DFT results

CaMgSb [I4/mmm, tetragonal], [001] axis strained by -3%, remaining dimensions unchanged | PET-OMat-S (machine-learned potential) | energy relative to the unstrained cell: 7.327 meV/atom | uniaxial stress, positive in tension: -2.995 GPa
alpha-molybdenum(IV) telluride, -0.75% (112̄0) biaxial strain | HISS | calculated band gap: 1.18 eV [experiment: unstrained MoTe2 (2H, P63/mmc): band gap = 1.0 eV (indirect, bulk)]
SrNiSb2O6 [R3] | DFT (PBEsol) | electron effective mass: 2.43 m_e
RuSnPb [Ima2, orthorhombic] | DFT (PBEsol) | calculated band gap: 0.00 eV
Co₂Pt [Cmcm, orthorhombic], parallel spins | DFT (PBEsol) | largest spin moment on one atom: 1.726 μB | density of states within about 0.4 eV of the Fermi level: 0.898 states/eV per atom | spin polarisation near the Fermi level: -53.49 %
Ru₅Pt₂Si₂Ge₂ [P3m1, trigonal], pressure: 15 GPa | MS0 | density of states within about 0.4 eV of the Fermi level: 0.520 states/eV per atom
SrLu₂HfO₆ [R3̄, rhombohedral] | HSE06+BSE | refractive index at 589 nm with excitons: 2.050
CsRbPdGe2 [P-6m2] | DFT-LDA | shear modulus (Hill average): 7.97 GPa | Young's modulus (Hill average): 21.24 GPa | Poisson's ratio (Hill average): 0.332
MgCo2BiO6 [R3] | DFT (r2SCAN) | volume: 10.1 Å³/atom
MnPd [P4/mmm, tetragonal], +1% (001) biaxial strain | hybrid DFT (HSE06) (remark: not the ground state) | density of states within about 0.2 eV of the Fermi level: 0.281 states/eV per atom | spin polarisation near the Fermi level: -21.49 % | largest spin moment on one atom: 4.376 μB [experiment: unstrained MnPd (CuAuI type, P4/mmm): ordered moment = 4.4 μB (for Mn, 298 K, neutron diffraction)]
CaAl2S4 [I422], +1.6% uniaxial strain along [100] | DFT (PBEsol) | lowest optical phonon at the zone centre (negative if imaginary): 73.35 cm⁻¹ | mean electronic relative permittivity: 5.239 | long-wavelength refractive index (mean over directions): 2.289
In₃GaBSb₅ [R3m, rhombohedral] | PET-OMat-S (machine-learned potential) | bulk modulus: 43 GPa
LuScCu₂O₂Se₂ [P4mm, tetragonal], ε_[110] = -1.5%, uniaxial | DFT (r2SCAN) | median energy of the optical transitions: 5.563 eV | energy relative to the unstrained cell: 1.675 meV/atom | uniaxial stress, positive in tension: -2.234 GPa
Sr2Ca2Sb2Te [I4/mmm] | MACE-MPA-0 (machine-learned potential) (remark: without LO-TO splitting) | highest zone-center phonon: 317 cm-1
Y₂VAsO₈ [I4̄, tetragonal] | DFT (r2SCAN) | volume: 11.8 Å³/atom
strontium cobalt tungstate [Fm3̄m, cubic], ε_biax = +1.6% in the (001) plane, all other strains zero | DFT (PBEsol) | mean distance to the nearest neighbour: 2.113 Å | shortest distance from Sr to its first shell of neighbours: 2.803 Å | longest distance from Sr to its first shell of neighbours: 2.824 Å